Calculated properties

We ran DSH on a substitutional silicon impurity at the phosphorus site (next to 1 P) in Ba₅P₄ (barium phosphide) (Cmce) (on 1 of 16 sublattice sites) (remark: doubtful) and found that its calculated maximum gap around the Fermi energy is 0.794 eV.

When a substitutional gallium impurity at the indium site (site 1 of 3) in β-diindium trisulfide (on 1 of 16 sublattice sites) is calculated with HSE, the calculated maximum gap around the Fermi energy is 1.864 eV and the calculated E_gap (HOMO-LUMO) is 1.864 eV. Experiment gives undoped In2S3 (I41/amd) a band gap of 2.1 eV.

When Se substituting for Te (next to 4 Ba and 2 Ca) in Ba3CaTe4 (P2/c) (6.25% Se) is calculated with rev-vdW-DF2, the calculated maximum gap around the Fermi energy is 1.486 eV and the calculated E_gap (HOMO-LUMO) is 1.486 eV.

We ran HSE on a substitutional iridium impurity at the tin site in LiNbO3-type zinc tin trioxide (on 1 of 8 sublattice sites) and found that its calculated maximum gap around the Fermi energy is 1.785 eV, its calculated E_gap (HOMO-LUMO) is 1.785 eV, its cell spin magnetic moment is 1 μ_B and its largest on-site spin moment is 0.621 μ_B. As measured, undoped ZnSnO3 (R3c) has a band gap of 3.4 eV.